crystal; space group; system; theory; remark; result
ordered Sr2.5Ca0.5NbO4; #139; -; DFT (PBE); doubtful: it includes the strain energy of another functional's geometry; energy of mixing from Ca3NbO4 and Sr3NbO4 in the Pm-3m structure 11.61 meV/atom
FeCo4; Immm; (001) surface, 18.9 Å film; PET-OMat-S (machine-learned potential); -; surface energy 2.42 J/m2
PdIr2(100) surface; #139; 6.9 Å film; DFT (PBE); -; work function 4.82 eV
InBP2(11-20) surface; #160; 5.5 Å film; DFT (PBE); doubtful: the gap is so narrow that the bands may be crossed or inverted; calculated smallest direct gap 0.313 eV